Calculated properties

Q: What does r2SCAN+rVV10 give for La5PtTe4 (I4/mmm, No. 139)?
A: The n(Te 5s) per atom summed over filled states is 1.6, the occupied Te 5s band center relative to the Fermi level is -12.05 eV, the n(Te 5p) per atom summed over filled states is 4.4 and the occupied Te 5p band center relative to the Fermi level is -3.78 eV.

Task: estimate the r2SCAN+rVV10 result for C8H24Cl2S2Sb2Sn (P2_1/c, No. 14).
Answer: n(Cl 3p) per atom summed over filled states 5.6 and occupied Cl 3p band center relative to the valence band maximum -1.61 eV

Task: estimate the r2SCAN+rVV10 result for C13H13ClN2O3 (P21).
Answer: n(N 2p) per atom summed over filled states 3.8, occupied N 2p band center relative to the valence band maximum -6.09 eV, n(Cl 3p) per atom summed over filled states 5.1 and occupied Cl 3p band center relative to the valence band maximum -3.38 eV

Task: estimate the r2SCAN+U result for Rb3Ca2UO6 (C2/m).
Answer: n(O 2p) per atom summed over filled states 5.1 and occupied O 2p band center relative to the valence band maximum -2.60 eV

Task: estimate the r²SCAN result for La2Y3Ag3 (Immm).
Answer: n(Ag 4d) per atom summed over filled states 9.7 and occupied Ag 4d band center relative to the Fermi level -5.18 eV

Q: What does r2SCAN+U give for CrV2O5 (Cc, No. 9)?
A: The n(Cr 3d) per atom summed over filled states is 4.1, the occupied Cr 3d band center relative to the valence band maximum is -3.22 eV, the n(V 3d) per atom summed over filled states is 3.0, the occupied V 3d band center relative to the valence band maximum is -3.30 eV, the n(O 2p) per atom summed over filled states is 5.0 and the occupied O 2p band center relative to the valence band maximum is -4.70 eV.

Q: What does r2SCAN+U give for SrNi2Fe(PO4)3 (Imma, No. 74)?
A: The n(O 2p) per atom summed over filled states is 5.1 and the occupied O 2p band center relative to the valence band maximum is -3.29 eV.

Q: What does r²SCAN give for CaLa2Cu2 (P4/mbm)?
A: The n(La 5d) per atom summed over filled states is 2.6, the occupied La 5d band center relative to the Fermi level is -1.49 eV, the n(La 4f) per atom summed over filled states is 0.1, the occupied La 4f band center relative to the Fermi level is -1.42 eV, the n(Cu 3d) per atom summed over filled states is 9.7 and the occupied Cu 3d band center relative to the Fermi level is -3.15 eV.

Q: What does r2SCAN+rVV10 give for SiBCNH3Cl5 (P21/m)?
A: The n(N 2p) per atom summed over filled states is 4.2, the occupied N 2p band center relative to the valence band maximum is -4.05 eV, the n(H 1s) per atom summed over filled states is 0.8, the occupied H 1s band center relative to the valence band maximum is -5.03 eV, the n(Cl 3p) per atom summed over filled states is 5.3 and the occupied Cl 3p band center relative to the valence band maximum is -2.27 eV.

Q: What does r²SCAN give for NiRh4Ir (Cmc2_1, No. 36)?
A: The n(Ni 3d) per atom summed over filled states is 8.7, the occupied Ni 3d band center relative to the Fermi level is -2.17 eV, the n(Rh 4d) per atom summed over filled states is 8.2, the occupied Rh 4d band center relative to the Fermi level is -3.12 eV, the n(Ir 5d) per atom summed over filled states is 7.8 and the occupied Ir 5d band center relative to the Fermi level is -3.72 eV.

Task: estimate the r²SCAN result for PdPtCuGa (Pmmm).
Answer: n(Ga 4s) per atom summed over filled states 1.2, occupied Ga 4s band center relative to the Fermi level -7.12 eV, n(Ga 4p) per atom summed over filled states 2.2 and occupied Ga 4p band center relative to the Fermi level -4.63 eV

Task: estimate the r²SCAN result for Fr4OsO6 (R-3c, No. 167).
Answer: n(Os 5d) per atom summed over filled states 4.7, occupied Os 5d band center relative to the valence band maximum -4.95 eV, n(O 2p) per atom summed over filled states 4.9 and occupied O 2p band center relative to the valence band maximum -1.67 eV